Computed values

Task: estimate the rev-vdW-DF2//r2SCAN+rVV10 result for the reaction RuO4 → RuO3* + O* at a full inhibitor layer of trimethylamine (bound by NMe3 → C3H8N* + ½ H2; 3.2 per nm²), less one molecule per cell, on bare Ru(0001) (1.57 nm² cell) (remark: not checked against measurements; an unconfirmed saddle).
Answer: E_TS relative to the separated reactants -4.62 eV and E_TS(inhibited) − E_TS(uninhibited), each at its best site -0.08 eV

Task: estimate the r2SCAN+rVV10 result for the reaction N-H* + Hf(NO3)4 → N-Hf(NO3)3* + HNO3 at a full inhibitor layer of acetic acid (bound by AcOH + NH2* → C2H3O2* + NH3; 4.3 per nm²), less one molecule per cell, on amorphous Si3N4 with 4.3 NH2 and 4.3 NH per nm² (1.16 nm² cell) (remark: not checked against measurements; its edge-sharing tetrahedra may be unusually reactive; one patch of a glass that a learned potential made; the slab has a lower form).
Answer: E_TS relative to the separated reactants -0.15 eV, energy barrier with respect to the adsorbed state 1.32 eV, E_TS(inhibited) − E_TS(uninhibited), each at its best site 0.63 eV, E(adsorbed products) − E(separated reactants) -0.93 eV and reaction energy from the separated reactants to the separated products -0.28 eV